First-principles data

[PBEsol] O3SiZn (space group P-1): arithmetic mean of the Voigt and Reuss shear moduli = 28.14 GPa, E_VRH = 74.48 GPa, Poisson's ratio from the Hill-averaged bulk and shear moduli = 0.323, longitudinal wave velocity of the polycrystalline aggregate = 5.350 km/s, aggregate shear-wave velocity VS = 2.734 km/s
[PET-MAD-S 1.6 (machine-learned potential)] CuPtSn8 (space group C222): arithmetic mean of the Voigt and Reuss shear moduli = 20.06 GPa, E_VRH = 53.63 GPa, maximum zone-centre vibrational frequency of the computational cell = 151.1 cm-1, Poisson's ratio from the Hill-averaged bulk and shear moduli = 0.337, longitudinal wave velocity of the polycrystalline aggregate = 3.130 km/s, aggregate shear-wave velocity VS = 1.552 km/s
[PET-OMat-S (machine-learned potential)] Si5Sn3 (space group P-43m): arithmetic mean of the Voigt and Reuss shear moduli = 37.92 GPa, E_VRH = 94.13 GPa, C11 = 97.29 GPa, C12 = 42.29 GPa, C44 = 47.02 GPa, Poisson's ratio from the Hill-averaged bulk and shear moduli = 0.241
[PET-OMAD-S (machine-learned potential)] Al3Pt5 (space group Cmmm): arithmetic mean of the Voigt and Reuss shear moduli = 74.96 GPa, E_VRH = 200.9 GPa, Poisson's ratio from the Hill-averaged bulk and shear moduli = 0.340, longitudinal wave velocity of the polycrystalline aggregate = 4.503 km/s, aggregate shear-wave velocity VS = 2.217 km/s, Debye temperature ΘD from the average sound velocity = 304.8 K
[r²SCAN] CaO4S (space group I41/amd): arithmetic mean of the Voigt and Reuss shear moduli = 38.51 GPa, E_VRH = 100.1 GPa, C11 = 157.4 GPa, C12 = 12.92 GPa, C13 = 51.87 GPa [measured: CaO4S (anhydrite, Cmcm): shear modulus 33.6 GPa (isotropic polycrystal average), Young's modulus 79 GPa]
[PBEsol] Mn2OSe (space group I-42d) (remark: not the ground state): arithmetic mean of the Voigt and Reuss shear moduli = 16.58 GPa, E_VRH = 45.03 GPa, C11 = 62.13 GPa, C12 = 44.87 GPa, C13 = 48.94 GPa, C33 = 70.39 GPa
[PBEsol] Be4Te3O (space group P-43m): arithmetic mean of the Voigt and Reuss shear moduli = 46.16 GPa, E_VRH = 115.6 GPa, maximum zone-centre vibrational frequency of the computational cell = 552.5 cm-1, formation energy referenced to the F-43m phases of BeTe and BeO = 382.0 meV atom⁻¹, Poisson's ratio from the Hill-averaged bulk and shear moduli = 0.252, longitudinal wave velocity of the polycrystalline aggregate = 5.172 km/s
[MACE-MPA-0 (machine-learned potential)] LaO2Rb (space group P63/mmc): arithmetic mean of the Voigt and Reuss shear moduli = 32.78 GPa, E_VRH = 83.61 GPa, C11 = 143.1 GPa, C12 = 51.92 GPa, C13 = 23.10 GPa, C33 = 95.32 GPa